With r2SCAN+rVV10, we obtain for the reaction P-O + CH3OH → P-OCH3 + H-O of one molecule with one P-O bond in phosphosilicate glass with one P to eight Si (modelled as Si32P4O74) (at one 1.58 Å bond picked as typical, with the attacked P bonded to 4 O, and the leaving O to 2 P at an angle of 132° to the bond) (remark: this method missed its lab check on reaction energies; the glass is a bond-switching model) a free energy of reaction (each gas at 1 bar, 25 °C) of 0.51 eV, a free energy of reaction (each gas at 1 bar, 400 °C) of 1.24 eV and a free energy of reaction (each gas at 1 bar, 900 °C) of 2.17 eV.

With LAK on r2SCAN geometries, we obtain for an O atom (bonded to 2 Ga and 1 Zn; 3.70 Å from the defect) at interstitial H (charge -1; as a hydroxyl; nearest metals Ga at 2.4 Å, Zn at 2.4 Å, Zn at 2.5 Å, Ga at 3.0 Å and Ga at 3.4 Å) in a-GaZnO (Ga:Zn = 2:1) (remark: such values missed their lab check; a learned potential made the glass; metals trap two of the electrons; includes a lasting rearrangement of the glass) a quadrupole coupling C_Q of ¹⁷O of 4.09 MHz.

With r2SCAN+rVV10, we obtain for wurtzite ZnO doped with 8.33% Cd on the cation sites ((0001)-oriented film at +3% biaxial strain, single Zn44Cd4O48 special quasirandom structure) a density of 5.764 g/cm³, an effective polar phonon frequency (perpendicular to c) of 379 cm-1 and an effective polar phonon frequency (along c) of 336 cm-1.

With RPBE on rescaled PBEsol geometries, we obtain for the solute Mn on the (0001) surface of Ru (P63/mmc) (unreconstructed, with the B step (close-packed, with a triangular microfacet), on the vicinal (01-19) surface with terraces 10.5 Å wide on average, between A and B steps in turn, one Mn per 8.1 Å of step) (remark: the same calculation in r2SCAN+rVV10 missed its lab check; a single point with large forces left, so relaxing it would change the energy) a binding energy to the step (from its best terrace site to its best step site, positive if it gathers at steps) of 0.12 eV, a change in the step energy per length (on moving the Mn from the terrace to the step) of -15 meV/Å, a log10 of the ratio of its best step site's occupancy to its best terrace site's (dilute Boltzmann estimate at 25 °C) of 2.1, a log10 of the ratio of its best step site's occupancy to its best terrace site's (dilute Boltzmann estimate at 200 °C) of 1.3 and a log10 of the ratio of its best step site's occupancy to its best terrace site's (dilute Boltzmann estimate at 400 °C) of 0.9.

With r2SCAN+rVV10, we obtain for polar orthorhombic Hf0.5Zr0.5O2 (space group 29) with cation-site Ca at 6.25% and compensating O vacancies on 3.12% of the O sublattice (Hf15Zr15Ca2O62 SQS (one configuration), (111) film strained biaxially by 0%, collective polarization reversal, anions crossing the cation planes, Pbcm-mediated) (remark: this method missed its lab check; real films switch at far lower fields) an intrinsic coercive field from the path's steepest slope (forward) of 18.5 MV/cm and an intrinsic coercive field from the path's steepest slope (backward) of 17.8 MV/cm.

Calculations on the reaction Hf* + 4 F* + 3 H2O(g) → Hf vacancy + HfF(OH)3(g) + 3 HF(g) at a top Hf atom (originally bonded to 6 F; already out on the surface, 6.3 Å from its lattice site) on fluorinated monoclinic HfO2(-111) surface at a F coverage of 18.3 nm⁻² (reconstructed surface, 1.31 nm² cell) with rev-vdW-DF2//r2SCAN+rVV10 (remark: r2SCAN+rVV10 missed its lab check on which materials etch; the surface has many rebuilt forms, and lower ones may exist; the surface is metastable, as it has a lower form) yield an overall reaction energy per atom removed of 3.58 eV.

With HSE06 hybrid DFT, we obtain for a Ga vacancy near the interface of HfO2 on GaN(0001) (1.6 Å into the GaN from interface 2, the N face, (000-1), of GaN against HfO2, at a site bonded to 4 N) (remark: one site in one model; includes a wider rearrangement of the stack; not converged with the cell's size; this method missed its lab check) a transition level above valence band of GaN (+2/+1) of 1.43 eV, a transition level below conduction band of GaN (+2/+1) of 1.78 eV, a transition level above valence band of amorphous HfO2 (+2/+1) of 2.10 eV, a transition level below conduction band of amorphous HfO2 (+2/+1) of 3.45 eV, a transition level above valence band of GaN (+1/0) of 1.89 eV and a transition level below conduction band of GaN (+1/0) of 1.32 eV.

With rev-vdW-DF2, we obtain for the elementary step Si2H6* → SiH3SiH2* + H* on Cl-covered Rh(211) with 5.6 preadsorbed Cl atoms per nm² (surface cell area 1.07 nm²) (remark: this method missed its lab check on clean surfaces' barriers; a bond is so stretched that an adsorbate may be little more than its pieces; an adsorbed state may be short-lived; the saddle has no imaginary mode on a rigid slab; the saddle is mainly another motion than the bond's breaking) a reverse activation barrier from the separately adsorbed products of 2.12 eV.

Calculations on an interstitial Ga atom in MoC (P-6m2) with PBEsol on r2SCAN geometries (remark: not checked against measurements) yield a solution energy (against bulk Ga) of 7.04 eV.

With RPBE//r2SCAN+rVV10, we obtain for initially bare β-Si3N4(10-10), after adsorbing 4.5 H per nm² (1.32 nm² cell) (remark: a rebuilt layer, which a real surface needn't reach) a shift of the vacuum level from the unmodified surface (against the potential deep in the slab) of -0.84 eV.

Calculations on Al at the Si position adjacent to Ga at the Si position in quartz (SiO2) (P3221) (energetically preferred configuration in each charge state) with r2SCAN meta-GGA (remark: the supercell may bias an open shell's anisotropy; not checked against measurements) yield a lowest principal value of the elastic dipole (positive if it expands the crystal) (charge -1, Fermi level at the valence band top) of 0.6 eV, a middle principal value of the elastic dipole (positive if it expands the crystal) (charge -1, Fermi level at the valence band top) of 3.8 eV and a highest principal value of the elastic dipole (positive if it expands the crystal) (charge -1, Fermi level at the valence band top) of 7.5 eV.

With r2SCAN ΔSCF, we obtain for an N atom (bonded to 5 Ti at 2.04 to 2.09 Å; 2.7 Å from the defect's centre; 2.2 Å into the electrode from the electrode's outer plane) at Si on Ti's site (0.5 Å outside the electrode's outer plane) in a stack of monoclinic HfO2(010) between TiN(001) electrodes (remark: atoms' shifts narrowly missed their lab check; one small model of the interface; the stack has a lower, rebuilt form) a core-level N 1s binding energy (from the Fermi level, calibrated to one measured line) of 396.59 eV and a core-level N 1s binding-energy shift (relative to the mean line inside the electrode without the defect) of -0.44 eV.